Simulation summary

Formula	Space group	Case	Functional	Remark	Change in the rigid work of separation per Ga atom (from the pure crystal's) [eV]	Peak traction (in rigid separation, estimated at r2SCAN's peak opening) [GPa]	Relative change in the peak traction (from the pure crystal's, estimated at r2SCAN's peak opening) [%]
Al	Fm-3m	cleavage through a sheet of Ga on Al sites in the (111) plane, 1 Ga per 4 primitive in-plane unit cells (planar density 3.63 × 10¹⁴ cm⁻²), electrically neutral cell, fracture plane between layers initially 2.30 Å apart	r2SCAN+rVV10 on r2SCAN geometries	not checked against measurements	-0.24	12.8	-8.4